PET-OMat-S (machine-learned potential) predicts that orthorhombic Ag₂Al₆AsP₃Te₄ (space group No. 42) has a bulk modulus of 56 GPa.
HSE gives Nb substituting for Sn in ilmenite CdSnO3 (space group R-3) (1 in 8) a computed widest DOS gap near the Fermi level E_F of 2.756 eV and a computed HOMO-LUMO gap of 0.000 eV. Experimentally, undoped CdSnO3 (ilmenite, R-3) has a band gap of 3.07 eV.
MACE-MPA-0 (machine-learned potential) predicts that Mg incorporated on the Be sublattice (Mg_Be) in tetragonal BeCdSn₂As₄ (space group No. 121) (1 in 5) has a ΔE_sub of -0.35 eV.
rVV10 predicts that monoclinic SbSeS (space group No. 8) has an E_f of -0.27 eV atom⁻¹.